Compound & Symmetry & Method & Nearest neighbours (Si–O) [Å] & Nearest neighbours (Mg–O) [Å] & Nearest neighbours (Fe–O) [Å] \\
\hline
triclinic Mg7FeSi4O16 & No. 2 & r²SCAN+U & 1.62 & 2.04 & 2.12 \\